Simulation summary

r2SCAN run on BaPdGa(1 0 0) slab (space group P2_13, #198) finished: specific surface energy = 0.7 J m-2
r2SCAN run on LuMoO4 (space group P-1), (10-1) surface finished: specific surface energy = 0.8 J m-2
r2SCAN+rVV10 run on Tl2HgSnS4 (space group I-42m), (110) surface finished: specific surface energy = 0.3 J m-2
r2SCAN run on Y5Al2O2(0 1 0) slab (space group Imma, #74) finished: specific surface energy = 0.9 J m-2
r2SCAN run on Nb4ZnSi(1 0 1) slab (space group P4/mcc, #124) finished: specific surface energy = 2.4 J m-2
r2SCAN+rVV10 run on KAgSe (space group P4/nmm), (211) surface finished: specific surface energy = 0.5 J m-2
r2SCAN+rVV10 run on selenium(IV) oxide(2 0 1) slab (space group P4_2/mbc, #135) finished: specific surface energy = 0.4 J m-2
r2SCAN run on SrLaFeRuO6 (space group Pc), (100) surface (remark: may be polar) finished: specific surface energy = 1.4 J m-2
r2SCAN run on Ba4Ga2O7 (space group P21/c), (001) surface (remark: may be polar) finished: specific surface energy = 0.8 J m-2
r2SCAN run on ordered Hg0.2Cd0.8Te(1 2 1) slab (space group I-4, #82) finished: specific surface energy = 0.3 J m-2
r2SCAN run on CaMg3GeN4(1 0 -1) slab (space group Cm, #8) finished: specific surface energy = 1.4 J m-2
r2SCAN+rVV10 run on ordered Mg0.5Zn0.5S(2 1 0) slab (space group Pna2_1, #33) finished: specific surface energy = 0.7 J m-2